Simulation summary

| compound | symmetry | observed | method | remark | result |
|---|---|---|---|---|---|
| cubic Hf3Te | Pm-3n, cubic | - | LDA | doubtful: it includes the strain energy of another functional's geometry | formation enthalpy -0.2 eV per atom |
| monoclinic AuZrAsO5 | C2/c, monoclinic | - | AM05 | - | formation enthalpy -1.6 eV per atom |
| InSn2 | I4/mmm | - | r²SCAN | - | ρλ figure of merit for basal-plane transport 7.294 10⁻¹⁶ Ω m²; c-axis resistivity–mean free path product 10.16 10⁻¹⁶ Ω m² |
| bridgmanite (MgSiO3) | Pnma, orthorhombic | MgSiO3 (enstatite, Pbca): band gap 8.8 eV (300 K, normal-incidence specular reflectance) | HSE | - | computed bandgap energy 7.9 eV |